| Crystal | Space group | Functional | Mean linear thermal expansivity at 300 K calculated with a machine-learned force field (MLFF) [ppm/K] | Average coefficient of linear thermal expansion between 300 and 1000 K from a machine-learned interatomic potential [ppm/K] | Average Grüneisen parameter at 300 K from a machine-learning potential | Thermal pressure coefficient at 300 K from a machine-learning potential [MPa/K] | a-axis CTE at 300 K (MLIP) [ppm/K] | Coefficient of thermal expansion in the b direction at 300 K calculated with a machine learning interatomic potential [ppm/K] |
|---|---|---|---|---|---|---|---|---|
| wurtzite-derived zinc silicon nitride | - | a learned potential, quasi-harmonic to first order, on a structure that the potential relaxed and DFT didn't | 3.9 | 5.5 | 0.97 | 2.45 | 3.2 | 5.2 |
| La3FeO6 | Cmc21 | a learned potential, quasi-harmonic to first order, on a structure that the potential relaxed and DFT didn't | 8.0 | 9.0 | 1.37 | 2.98 | 8.3 | 8.9 |